Simulation summary

Compound  System  Theory  Remark  Result
gas-phase addition of H2 to RuO4 to form RuH(O)3(OH)  -  transition-state theory with Eckart tunneling on ωB97M-V//ωB97X-D3(BJ)  not checked against measurements; may be far slower at low pressure  log10 of the reaction probability per collision (100 °C, high-pressure limit) -33.7; log10 of the reaction probability per collision (200 °C, high-pressure limit) -28.4; log10 of the reaction probability per collision (300 °C, high-pressure limit) -24.2; log10 of the reaction probability per collision (400 °C, high-pressure limit) -21.1
amorphous SiO2 with 4.1 OH per nm²  MoF6 adsorbed on a full inhibitor layer of (dimethylamino)trimethylsilane (bound by SiMe3(NMe2) + H* → SiC3H9* + C2H7N; 2.8 per nm²), 1.45 nm² cell  r2SCAN+rVV10  one patch of a glass that a learned potential made; the slab has a lower form  shortest distance from the molecule's F to an inhibitor's H 2.56 Å; height of the precursor's Mo above the undisturbed layer's top heavy atom 1.1 Å; net Bader charge of the adsorbed molecule -0.06 e